First-principles data

compound  system  theory  remark  segregation energy at the most stable site, relative to a substitutional site in bulk Al3Sc (negative = favorable segregation) [eV]
Sc-for-Al substitution at the Σ11 (113) symmetric [1-10] tilt GB in Al3Sc (L1_2)  one antisite atom per 1.11 nm²  DFT (PBEsol)  not checked against measurements  -0.52